DFT results

According to rev-vdW-DF2, atomic I adsorbed on Ir(111) has a shortest adsorbate-to-substrate I–Ir bond distance of 2.72 Å.